At the r2SCAN level, Cd1 Cr1 O4 V1 (space group Cmcm) shows a magnetization M of 0.71 μ_B/atom.

At the revPBE level, ordered Ga₀.₅Al₁.₅BAs₃ (space group Cm) (-1% biaxial strain in the (001) plane) shows a reciprocal of the direction-averaged inverse hole effective mass of 0.225 m₀.